Simulation summary

* RbKN2O6 (C2/c): DFT (r2SCAN) mean Bader basin volume V_Bader of Rb 26.0 Å3, mean Bader basin volume V_Bader of K 19.8 Å3, mean Bader basin volume V_Bader of N 6.1 Å3, mean Bader basin volume V_Bader of O 17.0 Å3
* Au8PdCa3 (R3m): DFT (r2SCAN) mean Bader basin volume V_Bader of Ca 13.8 Å3, mean Bader basin volume V_Bader of Pd 22.3 Å3, mean Bader basin volume V_Bader of Au 22.5 Å3
* Rb8OBr3Cl3 (R-3m): r2SCAN+rVV10 mean Bader basin volume V_Bader of Rb 29.1 Å3, mean Bader basin volume V_Bader of O 22.1 Å3, mean Bader basin volume V_Bader of Br 47.3 Å3, mean Bader basin volume V_Bader of Cl 39.9 Å3
* LiBiPt2O4 (P4/nmm): DFT (r2SCAN) mean Bader basin volume V_Bader of Li 2.9 Å3, mean Bader basin volume V_Bader of Bi 18.5 Å3, mean Bader basin volume V_Bader of Pt 18.1 Å3, mean Bader basin volume V_Bader of O 11.6 Å3
* ZrScY2O (P4/mmm): DFT (r2SCAN) mean Bader basin volume V_Bader of Y 21.0 Å3, mean Bader basin volume V_Bader of Sc 19.7 Å3, mean Bader basin volume V_Bader of Zr 33.9 Å3, mean Bader basin volume V_Bader of O 12.3 Å3
* AuLaSb2 (I4/mmm): r2SCAN+rVV10 mean Bader basin volume V_Bader of La 22.4 Å3, mean Bader basin volume V_Bader of Au 22.4 Å3, mean Bader basin volume V_Bader of Sb 29.7 Å3
* Ru2Ta2Zr (Cmcm): DFT (r2SCAN) mean Bader basin volume V_Bader of Zr 13.0 Å3, mean Bader basin volume V_Bader of Ta 15.8 Å3, mean Bader basin volume V_Bader of Ru 19.7 Å3
* NiCo3Si8 (Pm-3m): DFT (r2SCAN) mean Bader basin volume V_Bader of Co 13.3 Å3, mean Bader basin volume V_Bader of Ni 13.6 Å3, mean Bader basin volume V_Bader of Si 12.2 Å3
* La3NTeSe (P21/m): r2SCAN+rVV10 mean Bader basin volume V_Bader of La 27.4 Å3, mean Bader basin volume V_Bader of N 16.7 Å3, mean Bader basin volume V_Bader of Te 47.5 Å3, mean Bader basin volume V_Bader of Se 36.0 Å3
* MgNiTiO9P2 (Pnma): r2SCAN+U mean Bader basin volume V_Bader of Mg 5.8 Å3, mean Bader basin volume V_Bader of Ni 8.9 Å3, mean Bader basin volume V_Bader of Ti 6.9 Å3, mean Bader basin volume V_Bader of P 2.7 Å3, mean Bader basin volume V_Bader of O 15.1 Å3
* InMgFrF6 (Imma): DFT (r2SCAN) mean Bader basin volume V_Bader of Fr 42.7 Å3, mean Bader basin volume V_Bader of Mg 4.4 Å3, mean Bader basin volume V_Bader of In 11.1 Å3, mean Bader basin volume V_Bader of F 15.7 Å3
* YAgTe2 (P-421m): r2SCAN+rVV10 mean Bader basin volume V_Bader of Ag 23.3 Å3, mean Bader basin volume V_Bader of Y 16.1 Å3, mean Bader basin volume V_Bader of Te 38.9 Å3
* chalcopyrite silver thioaluminate: DFT (r2SCAN) mean Bader basin volume V_Bader of Ag 21.6 Å3, mean Bader basin volume V_Bader of Al 5.2 Å3, mean Bader basin volume V_Bader of S 29.0 Å3
* C10H9CuN3O6PV (P-1): r2SCAN+rVV10 mean Bader basin volume V_Bader of Cu 10.1 Å3, mean Bader basin volume V_Bader of V 7.7 Å3, mean Bader basin volume V_Bader of C 10.0 Å3, mean Bader basin volume V_Bader of P 2.8 Å3, mean Bader basin volume V_Bader of O 16.2 Å3, mean Bader basin volume V_Bader of N 12.8 Å3
* SnTi3O7 (P21/m): DFT (r2SCAN) mean Bader basin volume V_Bader of Ti 7.0 Å3, mean Bader basin volume V_Bader of Sn 19.6 Å3, mean Bader basin volume V_Bader of O 13.1 Å3
* Sr3Ge5 (P-62m): DFT (r2SCAN) mean Bader basin volume V_Bader of Sr 20.6 Å3, mean Bader basin volume V_Bader of Ge 30.6 Å3